Simulation summary

According to r2SCAN+rVV10, the reaction O-Si(NCO)3* + H2O → O-Si(NCO)2(OH)* + HNCO (co-reactant's ligand exchange; following O-H* + Si(NCO)4 → O-Si(NCO)3* + HNCO; the grafted Si is bonded to one O of the surface) on α-cristobalite SiO2(101) with 4.9 single silanols per nm² (1.63 nm² cell) has a zero-point vibrational energy (ZPVE) correction to the barrier from the adsorbed state of -0.10 eV, a zero-point vibrational energy (ZPVE) correction to the transition state energy with respect to the isolated reactants of 0.02 eV, a ZPE contribution to the adsorption energy of the intact reactant of 0.11 eV and a zero-point energy correction to the reaction energy (separated reactants to separated products) of 0.03 eV.